Computed values

At the r²SCAN + Boltzmann transport with a constant mean free path level, Au4 K1 Sn6 [Fddd] (r²SCAN geometry, a < b < c setting) (remark: this method missed its lab check; so anisotropic that a polycrystal's value can lie far from the mean) shows an ordinary weak-field Hall coefficient at 295 K (negative if electron-like) (field along a) of 10.7 ×10⁻¹⁰ m³/C, an ordinary weak-field Hall coefficient at 295 K (negative if electron-like) (field along b) of 4.20 ×10⁻¹⁰ m³/C, an ordinary weak-field Hall coefficient at 295 K (negative if electron-like) (field along c) of 5.93 ×10⁻¹⁰ m³/C and an ordinary weak-field Hall coefficient at 295 K (negative if electron-like) (averaged over directions) of 6.93 ×10⁻¹⁰ m³/C. According to r²SCAN + Boltzmann transport with a constant relaxation time, Al2 Ca1 Ge2 [P-3m1] (r2SCAN-relaxed structure) (remark: this method missed its lab check on Hall coefficients for a constant mean free path; its Fermi surface is small, so slight doping could change this greatly; the mean Hall coefficient's sign depends on the scattering that is assumed; so anisotropic that a polycrystal's value can lie far from the mean) has an ordinary weak-field Hall coefficient at 295 K (negative if electron-like) (field along a) of 49.1 ×10⁻¹⁰ m³/C, an ordinary weak-field Hall coefficient at 295 K (negative if electron-like) (field along c) of 49.6 ×10⁻¹⁰ m³/C and an ordinary weak-field Hall coefficient at 295 K (negative if electron-like) (averaged over directions) of 49.3 ×10⁻¹⁰ m³/C.